DFT results

r²SCAN+U gives a neutral vacancy on the S sublattice (V_S) in Co1 O14 S2 Te2 Y2 [P-1] (S-rich) an unrelaxed defect formation energy of 14.91 eV and a ΔM_tot of 0.0 Bohr magnetons.

r²SCAN with HSE06 band edges predicts that Se on S's site in Mg2SeS [P3m1] (in the growth that favours it most) (remark: Its formation energy is below zero at every Fermi level, so either the crystal takes up this defect in bulk, or a competing phase that would limit it isn't listed) has a formation energy (charge +2, Fermi level at VBM) of 0.42 eV, a formation energy (charge +1, Fermi level at VBM) of -0.44 eV and a formation energy (charge 0, Fermi level at VBM) of -0.11 eV.

r²SCAN with HSE06 band edges gives a Sr dopant on an Ag site (Sr_Ag) in Ag2 Mg1 S4 Sn1 [I-4] (site 2c at 0 0.5 0.25) a donor level (+/0) above Ev of 1.89 eV and a donor level (+/0) below Ec of 0.04 eV.

r²SCAN with HSE06 band edges gives a vacancy on the Li sublattice (V_Li) in Li8 O9 Ta2 [P-1] (site 2i at 0.45 0.12 0.26) a number of unpaired electrons per defect of charge +2 of 1, a number of unpaired electrons per defect of charge +1 of 0.00, a number of unpaired electrons per defect of charge 0 of 1 and a number of unpaired electrons per defect of charge -1 of 0.00.

r2SCAN gives the (001) surface of Ca10 F1 Si6 [I-42m] (terminated by half a layer of Si2F over 2 Ca) a tensile surface stress τ averaged over in-plane directions of -0.6 N/m.

HSE06 gives interstitial S in Li3TlTiS4 [P-43m] (remark: further charges may be stable) a transition level (2+/0) above Ev of 0.63 eV, a transition level (2+/0) below Ec of 2.97 eV, a transition level (0/2-) above Ev of 3.00 eV and a transition level (0/2-) below Ec of 0.61 eV.

r²SCAN with HSE06 band edges predicts that an Al dopant on a Zn site (Al_Zn) in As3 P1 Si2 Zn2 [C2] has a donor level (+/0) above Ev of 1.76 eV and a donor level (+/0) below Ec of 0.03 eV.

r2SCAN predicts that Ga in dilute solid solution in C40 vanadium disilicide [P6_422] (remark: it replaces Si; with a chemical potential of -0.29 eV for the replaced atom) has a heat of solution ΔH_sol from the pure element of 0.30 eV.

r²SCAN with HSE06 band edges gives a vacancy on the As sublattice (V_As) in As1 Be2 Ge2 P3 [C2] a ZPL for capture of a valence-band hole (initial charge state -1) of 0.91 eV, a reorganisation energy λ for hole capture by a centre of charge -1 of 0.19 eV, a mean phonon energy ħω for hole capture at q = -1 of 31 meV, a Huang–Rhys factor S (lower bound, hole capture, q = -1) of 6.0, a classical hole capture barrier (q = -1) of 0.69 eV and a vertical emission energy for radiative hole capture by the -1 state of 0.72 eV.

r²SCAN+U+rVV10 gives Cl8 Fe1 Mg3 [C2/m] an area-normalized exfoliation energy of 11.7 meV Å⁻², an E_exf per atom of 44 meV atom⁻¹, a monolayer IP of 7.25 eV, a depth of the monolayer conduction band minimum below the vacuum level of 3.98 eV and a layer thickness d (between outermost atomic centres) of 2.76 Å.

r²SCAN with HSE06 band edges gives a C dopant on a P site (C_P) in chalcopyrite-type BeSiP2 (in the growth that favours it most) a formation energy for EF in the middle of the band gap of 1.60 eV.

r2SCAN predicts that the vacancy-C pair (V_N–C_N) in sinoite (disilicon dinitride oxide) (remark: C_N–v_N(+1) can rearrange into a lower defect; C_N–v_N can rearrange into a lower defect) has a double donor level (2+/+) above Ev of -0.38 eV.

HSE06 predicts that the (100) surface of LiYW2O8 [P2/c] (ending in O over half a plane of Li and O, from the bulk band edges) has an ionization energy of 8.33 eV.

HSE06 gives a vacancy on the O sublattice (V_O) in Mg1 O4 Zn3 [Pmn2_1] (site 2a at 0 0.17 0.62) (remark: further charges may be stable) a transition level (2+/0) above Ev of 1.96 eV and a transition level (2+/0) below Ec of 1.24 eV.

r²SCAN+rVV10 with HSE06 band edges gives a N dopant on a Te site (N_Te) in Ba2 Ca1 Te3 [P-3m1] (site 2d at 1/3 2/3 0.86) a number of unpaired electrons per defect of charge +2 of 1, a number of unpaired electrons per defect of charge +1 of 0.00, a number of unpaired electrons per defect of charge 0 of 1 and a number of unpaired electrons per defect of charge -1 of 0.00.

r²SCAN+U gives the (10-12) surface of Ba3Fe2WO9 [P63mc] (ending in 2 O over Fe and, on the other side, ending in O over Ba) a surface energy γ̄ (mean of top and bottom surfaces) of 1.04 J m-2 and an isotropic part of the mean tensile surface stress of 0.9 N/m.